Calculated properties

Si4CGe3 (Pmm2, no. 25) was studied in TASK, where its density of states within about 0.4 eV of the Fermi energy equals 0.038 states/eV per atom. Within DFT-PBEsol, a Cu_{Co} center in intermetallic Co2NiAl5 (R-3m, no. 166) (25% Cu doping) is found to have a density of states within about 0.4 eV of the Fermi energy of 0.762 states/eV per atom, a spin polarisation near the Fermi level of -42.17 %, a total spin magnetic moment of the cell of 4.745 Bohr magnetons and a largest local spin magnetic moment μ_spin of 1.308 Bohr magnetons. Within AM05, a neutral Ru_{Ir} center in ruthenium iridium oxide (RuIr3O8) (R-3, no. 148) (periodic cell with 24 atoms) is found to have a density of states within about 0.4 eV of the Fermi energy of 0.592 states/eV per atom. vanadium tungsten nitride (VW3N4) (Pmm2, no. 25) was studied in AM05, where its density of states within about 0.4 eV of the Fermi energy equals 0.511 states/eV per atom. A neutral Ge-on-Sn antisite in SnGe6Si (R3) (32-atom cell) was studied in optB88-vdW, where its density of states within about 0.4 eV of the Fermi energy equals 0.217 states/eV per atom. Fe substituting for Ni in La2YNi (P4mm) (1 in 8) was studied in BEEF-vdW, where its density of states within about 0.4 eV of the Fermi energy equals 1.349 states/eV per atom. Within TM, a neutral Pt vacancy (next to 2 Cr, 8 Pt and 2 Sb) in CrPt6Sb (P4/mmm) (32-atom cell) is found to have a density of states within about 0.4 eV of the Fermi energy of 0.846 states/eV per atom, a spin polarisation near the Fermi level of 45.60 %, a total spin magnetic moment of the cell of 13.59 Bohr magnetons and a largest local spin magnetic moment μ_spin of 3.016 Bohr magnetons. A Cd_{Ag} center (10-fold site) in intermetallic LaAg9Zn3 (P-1, no. 2) (sublattice concentration 1/18) was studied in DFT-PBEsol, where its density of states within about 0.4 eV of the Fermi energy equals 0.410 states/eV per atom. Within DFT (LDA), a Ba_{Ti} center in C15 TiCo2 (sublattice concentration 1/8) is found to have a density of states within about 0.4 eV of the Fermi energy of 1.357 states/eV per atom. Ti4AuInC2 (P-6m2) was studied in r2SCAN-L, where its density of states within about 0.4 eV of the Fermi energy equals 0.601 states/eV per atom. Within hybrid DFT (HSE06), intermetallic MgIrPtZn (F-43m, no. 216) is found to have a density of states within about 0.4 eV of the Fermi energy of 0.233 states/eV per atom. An Au_{Ni} center (3-fold site) in titanium niobium nickel germanide (Ti4NbNi3Ge4) (Pm, no. 6) (sublattice concentration 1/6) was studied in hybrid DFT (HSE06), where its density of states within about 0.4 eV of the Fermi energy equals 0.468 states/eV per atom. Zr substituting for Ca in CaRhAl5 (P4/mmm) (1 in 4) was studied in r2SCAN+SOC, where its density of states within about 0.4 eV of the Fermi energy equals 0.280 states/eV per atom. Ga2B5N6As (Cm, no. 8) was studied in DFT-PBEsol, where its density of states within about 0.4 eV of the Fermi energy equals 0.026 states/eV per atom. A Mg_{Ca} center in intermetallic Ca2PtAl3 (R-3m, no. 166) (25% Mg doping) was studied in optB88-vdW, where its density of states within about 0.4 eV of the Fermi energy equals 0.428 states/eV per atom. Within hybrid DFT (HSE06), a Fe_{W} center in zinc tungsten fluoride (ZnWF6) (R-3, no. 148) (sublattice concentration 1/4) is found to have a density of states within about 0.4 eV of the Fermi energy of 0.135 states/eV per atom, a spin polarisation near the Fermi level of 100 %, a total spin magnetic moment of the cell of 10 Bohr magnetons and a largest local spin magnetic moment μ_spin of 4.306 Bohr magnetons.